Calculated properties

AcGaO4Sr (space group I4mm); HLE16; hole effective mass (harmonic mean over directions) 2.437 m0
Li2Pb2Se3 (space group C2/m); DD-PBE0; calculated direct band gap 1.701 eV